DFT results

DFT-r2SCAN predicts that a Ga atom (bonded to 4 O; 2.72 Å from the defect) at interstitial H (charge +1; as a hydroxyl; nearest metals Ga at 2.6 Å, In at 2.6 Å, Ga at 2.7 Å, In at 2.8 Å and In at 3.0 Å) in amorphous In-Ga-Zn oxide (In:Ga:Zn = 2:3:1) (remark: such values missed their lab check; a learned potential made the glass) has a quadrupole coupling C_Q of ⁷¹Ga of 15.8 MHz and a field-gradient asymmetry η of 0.75.

HSE06 on r2SCAN geometries gives a Ga atom (bonded to 4 O at 1.78 to 1.86 Å) in amorphous InGaZnO4 cooled from the melt at 270 K/ps (defect-free, melt-quenched sample 7) (remark: such values missed their lab check; a learned potential made the glass) a quadrupole coupling C_Q of ⁷¹Ga of -15.5 MHz.

LAK on r2SCAN geometries gives a Ga atom (bonded to 5 O; to 4 O without the defect; 2.76 Å from the defect) at interstitial H (charge -1; as H on metal; nearest metals Ga at 1.6 Å, Ga at 2.4 Å, Zn at 2.4 Å, Ga at 2.8 Å and Zn at 2.9 Å) in amorphous indium gallium zinc oxide with an atomic ratio of In:Ga:Zn = 1:3:2 (remark: such values missed their lab check; a learned potential made the glass; usually not the lowest form at this charge; includes a lasting rearrangement of the glass) a quadrupole coupling C_Q of ⁷¹Ga of 21.9 MHz.

HSE06 on r2SCAN geometries predicts that a Ga atom (neighbours O at 1.86, 1.88, 2.04 and 2.16 Å; H at 1.64 Å; nearest metal Ga at 3.08 Å; 1.64 Å from the defect) at an O vacancy holding two H (charge +2; as one H on metal and a hydroxyl; the missing O was bonded to 3 Ga; nearest metals Ga at 1.8 Å, Ga at 1.8 Å, Ga at 2.6 Å, Ga at 3.1 Å and Ga at 3.5 Å) in Ga2O3 in the amorphous phase (remark: such values missed their lab check; a learned potential made the glass) has a quadrupole coupling C_Q of ⁷¹Ga of 15.0 MHz and a field-gradient asymmetry η of 0.81.